HfN$_5$Sc$_5$ in No. 8 by DFT-r2SCAN => formation energy from the elements -1.99 eV atom⁻¹
Sb2OS2 in P4/nmm by r2SCAN+rVV10 => formation energy from the elements -0.63 eV atom⁻¹